Calculations on a (11-1) slab of iron(II) iodide in C2/m (I termination above Fe, from the bulk band edges) with r2SCAN+U+rVV10 yield an electron affinity χ of 4.09 eV. With r²SCAN, we obtain for a (100) slab of intermetallic Y₂Pd₂In in P4/mbm (half a plane of In termination above Pd) an E_surf of 1.31 J/m².